Calculated properties

Crystal, Space group, Functional, Elastic constant C33 [GPa], Elastic constant C44 [GPa], Poisson's ratio (Hill average), Longitudinal speed of sound in a polycrystal [km/s], Transverse speed of sound in a polycrystal [km/s], Elastic Debye temperature [K]
WSiO4, I-4m2, DFT (PBEsol), 366.3, 78.69, 0.336, 6.883, 3.425, 518.6